[harmonic transition-state theory on r2SCAN+rVV10//rev-vdW-DF2] bond scission in adsorbed HfNCl2 yielding HfCl2* + N* on the Hf/N termination of HfN(100) (remark: the same calculation in rev-vdW-DF2 missed its lab check on barriers; the program warned about an electronic state): log10 of the forward rate constant in s⁻¹ (200 °C) = -19.8, log10 of the forward rate constant in s⁻¹ (300 °C) = -14.1, log10 of the forward rate constant in s⁻¹ (400 °C) = -10.1, log10 of the backward rate constant in s⁻¹ (300 °C, per site at unit coverages) = 6.0
[B2GP-PLYP-D3(BJ)//ωB97X-D3(BJ)] gas-phase dissociative attachment of an electron to Ge(OAc)2 (ionic fragment: rearranged Ge(OAc)⁻, neutral fragment: OAc) (remark: not checked against measurements): thermochemical threshold energy at 0 K = 3.45 eV
[binary-encounter-Bethe (BEB) theory on Hartree-Fock orbitals with an ωB97M-V threshold] gaseous Li(OAc), name: (acetato)lithium (remark: not checked against measurements): peak total electron-impact ionization cross section = 8.69 Å², electron energy at the peak of the ionization cross section = 86 eV
[r2SCAN on r2SCAN+rVV10 geometries] bare Mo(110), intact adsorbed N2H4, coverage 0.89 per nm²: work function with the adsorbate = 3.51 eV
[DFT (LDA)] vacancy-compensated Ca-doped Pca2₁ ZrO2, Ca on 3.12% of cation sites and vacancies on 1.56% of O sites, stress-free, one quasi-random Zr31CaO63 cell, single domain, axis 1 the long one and 3 along the polarization as counted from fluorite (remark: not checked against measurements): elastic constant C11 = 384 GPa, elastic constant C22 = 380 GPa, elastic constant C33 = 371 GPa, elastic constant C23 = 132 GPa, elastic constant C13 = 131 GPa, elastic constant C12 = 163 GPa
[DFT-r2SCAN] Cu vacancy on the Al/Cu-terminated (100) surface of C2/m CuAl, ideal cut, lowest-energy termination, cell with β = 125° (remark: not checked against measurements; this ideal face wouldn't be stable in equilibrium): Vineyard attempt frequency (along [0-10]) = 93 THz, magnitude of the saddle's imaginary frequency (along [0-10]) = 2.1 THz
[optB88-vdW//r2SCAN+rVV10] pristine Co(0001), reaction C6H6N* + H2O → aniline + OH* at a full inhibitor layer of aniline (bound by aniline → C6H6N* + ½ H2; 2.0 per nm²), 1.47 nm² cell (remark: r2SCAN+rVV10 missed its lab check on layers' densities and losses; an unconfirmed saddle; includes a rearrangement of the surface; the reference surface isn't in its lowest form; the saddle covers only part of the step; the top comes before the co-reactant splits): activation barrier (from the adsorbed state) = 0.01 eV
[rev-vdW-DF2//r2SCAN+rVV10] amorphous Si3N4 with 4.3 NH2 and 4.3 NH per nm², reaction N-H* + Mo(MeCp)(CO)2(NO) → N-Mo(CO)2(NO)* + MeCpH (Mo(MeCp)(CO)2(NO) = dicarbonyl(methylcyclopentadienyl)(nitrosyl)molybdenum) at a full inhibitor layer of acetylacetone (enol) (bound by Hacac + NH2* → C5H7O2* + NH3; 3.4 per nm²), less one molecule per cell,, 1.16 nm² cell (remark: not checked against measurements; its edge-sharing tetrahedra may be unusually reactive; one patch of a glass that a learned potential made; the slab has a lower form): reaction energy (from the separated reactants to the adsorbed products) = 1.41 eV
[DFT-HSE06] Si_2O≡Si• defect near the interface of the La-doped HfO2/SiO2/Si(001) stack, 0.5 Å into the Si from interface 1, the upper (001) face of Si against SiO2 (remark: one site in one model): net spin moment (charge state 0) = 1 μB, length of the Si atom's shortest bond, to O (charge state 0) = 1.656 Å, intrinsic atomic orbital (IAO) charge of the Si atom (charge state 0) = 0.53 e, largest Hirshfeld spin of one atom, on Si (charge state 0) = 0.59 μB
[transition-state theory on ωB97M-V//r2SCAN+rVV10] amorphous Al2O3 with 7.2 OH/nm², reaction C5H10F3OSi* + H* → C5H11F3OSi at a full inhibitor layer of (dimethylamino)dimethyl(3,3,3-trifluoropropyl)silane (bound by SiMe2(C2H4CF3)(NMe2) + H* → SiC5H10F3* + C2H7N; 1.8 per nm²), 1.11 nm² cell (remark: r2SCAN+rVV10 missed its lab check on layers' densities and losses; one patch of a glass that a learned potential made; the slab has a lower form): log10 of the net rate per site in s⁻¹, ignoring competing reactions (150 °C) = -10.8, log10 of the net rate per site in s⁻¹, ignoring competing reactions (250 °C) = -5.1, log10 of the net rate per site in s⁻¹, ignoring competing reactions (350 °C) = -1.2, log10 of the net rate per site in s⁻¹, ignoring competing reactions (450 °C) = 1.6
[DFT-HSE06] AlAs, interstitial Cu atom, charge +1: distance from Cu to As (the 4 nearest As) = 2.50 Å, stretching force constant between Cu and As (the 4 nearest As) = 2.5 eV/Å², distance from Cu to Al (the 6 nearest Al) = 2.88 Å, stretching force constant between Cu and Al (the 6 nearest Al) = 0.8 eV/Å²
[ωB97M-V/C-PCM//B3LYP-D4] the aqueous cleavage of the Ti-N bond of Ti(OH)3-NHTi(OH)3 (a cluster model of the oxidised surface of a nitride of Ti) by H2O2 (keeping its O-O bond), 3 further explicit waters, etchant at 1 mol/L, a path on which the metal first binds the new group (remark: this method missed its lab check; the metal has fewer neighbors than in many solids, so may react far more easily than its film; the metal may hold too few waters; ωB97M-V's barriers on metals are below measured ones; forms with a further bridge, which can be much lower, were left out): Gibbs energy barrier at 25 °C (largest rise from the reactants or any minimum reached first) = 56.8 kJ/mol, log10 of the Eyring rate per bond in s⁻¹ (25 °C, 1 mol/L of etchant) = 2.8